Calculated properties

VSb2O5 (space group Pnma)
functional: r2SCAN+U
E_form: -1.9 eV per atom

trirutile MgTa₂O₆
functional: r2SCANh
E_form: -3.1 eV per atom

ZnMnGeO4 (space group Pnma)
functional: r2SCAN+U
E_form: -1.9 eV per atom

RhTaO₄ (space group I4₁md, tetragonal)
functional: r2SCAN meta-GGA
E_form: -2.2 eV per atom

YNiO3 (space group Pnma)
functional: r2SCAN meta-GGA
E_form: -2.5 eV per atom

Sr2ZnS3 (space group Pnma)
functional: GGA-PBEsol
E_form: -1.7 eV per atom

Si(SO4)2 (space group C2/c)
functional: r2SCAN+rVV10
E_form: -1.7 eV per atom

Y₄C₂Cl₅ (space group C2/m, monoclinic), spin polarization neglected
functional: r2SCAN meta-GGA
E_form: -1.9 eV per atom